* Np2Ir3Zn (R-3m): r2SCAN meta-GGA size of the spin moment per neptunium atom with spin-orbit interaction included 3.31 μB, size of the spin moment per iridium atom with spin-orbit interaction included 0.24 μB, total spin magnetization with SOC 6.78 μB per formula unit
* TlCuAlF$_{6}$ (C2, no. 5): r2SCAN meta-GGA size of the spin moment per copper atom with spin-orbit interaction included 0.78 μB, total spin magnetization with SOC 1.00 μB per formula unit
* Ba2PuO5(OH) (P1): r2SCAN+U size of the spin moment per plutonium atom with spin-orbit interaction included 1.05 μB
* Pb$_{2}$MnInBr$_{8}$ (P2/m, no. 10): r2SCAN+U+rVV10 size of the spin moment per manganese atom with spin-orbit interaction included 4.55 μB, size of the spin moment per indium atom with spin-orbit interaction included 0.23 μB
* Li$_{3}$Tl$_{2}$NiO$_{6}$ (C2/m, no. 12): r2SCAN+U size of the spin moment per nickel atom with spin-orbit interaction included 0.99 μB
* TaNb$_{14}$Fe (P4/mmm, no. 123): r2SCAN meta-GGA size of the spin moment per iron atom with spin-orbit interaction included 2.39 μB, total spin magnetization with SOC 0.98 μB per formula unit
* Rb$_{3}$Pu$_{2}$HfTe$_{6}$ (C2/m, no. 12): r2SCAN+rVV10 size of the spin moment per plutonium atom with spin-orbit interaction included 5.00 μB, size of the spin moment per hafnium atom with spin-orbit interaction included 0.17 μB, total spin magnetization with SOC 10.69 μB per formula unit
* RbOsHBr$_{6}$ (P1, no. 1): r2SCAN+rVV10 size of the spin moment per osmium atom with spin-orbit interaction included 1.10 μB
* V$_{2}$NiPt$_{9}$ (P4/mmm, no. 123): r2SCAN meta-GGA size of the spin moment per vanadium atom with spin-orbit interaction included 1.40 μB, size of the spin moment per nickel atom with spin-orbit interaction included 1.00 μB, total spin magnetization with SOC 1.73 μB per formula unit
* K$_{3}$NaU$_{2}$S$_{6}$ (C2/m, no. 12): r2SCAN+rVV10 size of the spin moment per uranium atom with spin-orbit interaction included 1.80 μB, total spin magnetization with SOC 3.76 μB per formula unit
* Na$_{4}$TlCe$_{3}$S$_{8}$ (R-3m, no. 166): r2SCAN meta-GGA size of the spin moment per cerium atom with spin-orbit interaction included 0.74 μB, total spin magnetization with SOC 0.71 μB per formula unit
* Pd8Pt2Ag (C2/m): r2SCAN meta-GGA size of the spin moment per palladium atom with spin-orbit interaction included 0.21 μB, size of the spin moment per platinum atom with spin-orbit interaction included 0.25 μB, total spin magnetization with SOC 2.10 μB per formula unit
* Hf$_{3}$Mn$_{2}$Si$_{3}$ (Cmcm, no. 63): r2SCAN meta-GGA size of the spin moment per manganese atom with spin-orbit interaction included 2.74 μB
* AgPbUS$_{4}$ (Imma, no. 74): r2SCAN+rVV10 size of the spin moment per uranium atom with spin-orbit interaction included 1.09 μB
* Bi$_{4}$MnFe$_{3}$O$_{12}$ (P1, no. 1): r2SCAN+U size of the spin moment per manganese atom with spin-orbit interaction included 3.25 μB, size of the spin moment per iron atom with spin-orbit interaction included 3.88 μB, total spin magnetization with SOC 1.00 μB per formula unit
* NaGaUCl6 (P-31c): r2SCAN+U size of the spin moment per uranium atom with spin-orbit interaction included 1.78 μB, total spin magnetization with SOC 1.90 μB per formula unit
* Na$_{4}$Y$_{3}$NpTe$_{8}$ (R-3m, no. 166): r2SCAN+rVV10 size of the spin moment per neptunium atom with spin-orbit interaction included 3.68 μB
* PbPdIO$_{6}$ (C2, no. 5): r2SCAN meta-GGA size of the spin moment per palladium atom with spin-orbit interaction included 0.54 μB
* VRu$_{2}$Ir (Amm2, no. 38): r2SCAN meta-GGA size of the spin moment per vanadium atom with spin-orbit interaction included 0.58 μB, size of the spin moment per ruthenium atom with spin-orbit interaction included 0.14 μB, total spin magnetization with SOC 0.34 μB per formula unit
* Sr$_{2}$NiOsO$_{6}$ (R-3, no. 148): r2SCAN+U size of the spin moment per nickel atom with spin-orbit interaction included 1.74 μB, size of the spin moment per osmium atom with spin-orbit interaction included 0.88 μB, total spin magnetization with SOC 3.91 μB per formula unit
* BaInTeO6 (P312): r2SCAN meta-GGA size of the spin moment per oxygen atom with spin-orbit interaction included 0.16 μB, total spin magnetization with SOC 1.00 μB per formula unit
* CdPuF6 (R-3m): r2SCAN+U size of the spin moment per plutonium atom with spin-orbit interaction included 3.34 μB, total spin magnetization with SOC 3.84 μB per formula unit
* BiMg$_{2}$O$_{4}$ (Fd-3m, no. 227): r2SCAN meta-GGA size of the spin moment per oxygen atom with spin-orbit interaction included 0.16 μB
* Ca$_{3}$EuBi$_{2}$O (I4mm, no. 107): r2SCAN+rVV10 size of the spin moment per europium atom with spin-orbit interaction included 6.83 μB